At the HSE06 level, beta-osmium tetraphosphide shows an E_g^HSE06 of 1.99 eV. When it is measured, the band gap is 0.6 eV (h, triclinic, powder, 450 to 500 K, thermal gap, twice the resistivity activation energy, resistivity vs temperature).
According to HSE06, cubic perovskite lead metagermanate has an E_g^HSE06 of 0.79 eV. As measured, PbGeO3 (phase not stated) has an optical gap of 3.94 eV (powder, nanostructure, flower-like microstructures of nanorods 100-300 nm wide, optical absorption edge).